Computed values

r²SCAN predicts that the (110) surface of ScZrRuIn [P4mm] (11.4 Å film) has a mean distance to the nearest neighbour of 2.808 Å, a distance between the film's outermost nuclei of 9.480 Å and a shortest distance between two atoms of 2.624 Å.

r2SCAN+D3(BJ) gives a 2D sheet of Ta2Mo3S10 [Cm] (2 layers) a mean distance to the nearest neighbour of 2.415 Å, a height between the outermost atoms of 9.166 Å and a mean spacing of the layers of 6.045 Å.

PBEsol predicts that the (110) face of CePdIn4 [Cmcm] (4.4 Å film) has a mean distance to the nearest neighbour of 2.720 Å, a distance between the film's outermost nuclei of 3.259 Å and a shortest distance between two atoms of 2.653 Å.

PBEsol gives a (100) thin film of ScRhPtIn (about 11 Å thick, with Cd for the outermost In) a mean distance to the nearest neighbour of 2.718 Å, a height between the outermost atoms of 9.175 Å and a distance from a replaced site to the nearest atom of the rest of the film of 2.820 Å.

r²SCAN predicts that the (010) surface of ScNiGa2 [Cmcm] (4.7 Å film) has a mean distance to the nearest neighbour of 2.530 Å, a distance between the film's outermost nuclei of 3.074 Å and a shortest distance between two atoms of 2.442 Å.

r2SCAN+D3(BJ) predicts that a 2D sheet of SbSe2 [P-3m1] (1 layer) has a mean distance to the nearest neighbour of 2.767 Å, a height between the outermost atoms of 3.304 Å and a lattice constant a of 3.843 Å.

r²SCAN gives the (100) surface of ScTa2Ru [Immm] (9.5 Å film) a mean distance to the nearest neighbour of 2.619 Å, a distance between the film's outermost nuclei of 8.334 Å and a shortest distance between two atoms of 2.535 Å.

r²SCAN gives the (11-20) face of Sc4RhInGa2 [R-3m] (9.5 Å film) a mean distance to the nearest neighbour of 2.756 Å, a distance between the film's outermost nuclei of 7.738 Å and a shortest distance between two atoms of 2.595 Å.